Formula, Space group, Theory, Result
Cu3Cs3As2, "R-3m, No. 166", r2SCAN, εs 11.6
CrTa5, "C2/m, No. 12", PBEsol, frequency of the lowest Γ-point optical mode (negative values denote imaginary frequencies) 102.3 cm⁻¹